Computed values

## Al0.125Ga0.875Sb/CdSe on Al0.125Ga0.875Sb(110)
HSE06 + SOC results
remark: this method failed a lab check: barrier for electrons
conduction band offset (CdSe relative to Al0.125Ga0.875Sb): -0.778 eV

## Pr (0001) [P63/mmc] on top of Sc2S3 (001) [Fddd]
r2SCAN+rVV10 results
remark: this method failed a lab check: work of separation
separation work: 2.08 J/m^2